DFT results

| crystal | space group | system | method | density of states within about 0.4 eV of the Fermi energy [states/eV per atom] | strain energy per atom [meV atom⁻¹] | average in-plane stress (tensile positive) [GPa] |
|---|---|---|---|---|---|---|
| monoclinic In4Al2N5P | No. 8 | +1.2% equibiaxial strain in (001) | GGA-PBEsol | 0.060 | 3.119 | 2.858 |